DFT results

We ran r2SCAN + SOC + Boltzmann transport with a constant mean free path on Ni2 P1 Sn1 (space group Pnma) (r2SCAN structure, axes b < c < a) (remark: the same calculation in r2SCAN missed its lab check; so anisotropic that a polycrystal's value can lie far from the mean) and found that its apparent carrier density from the size of the mean Hall coefficient at 295 K is 4.22 ×10²² cm⁻³ and its Hall mobility at 295 K per nm of mean free path is 0.946 cm²/(V s). When AuCu3-type LuPt3 (r2SCAN structure) is calculated with PBEsol + Boltzmann transport with a constant mean free path (remark: the same calculation in r2SCAN missed its lab check), the apparent carrier density from the size of the mean Hall coefficient at 295 K is 1.91 ×10²² cm⁻³ and the Hall mobility at 295 K per nm of mean free path is 3.13 cm²/(V s).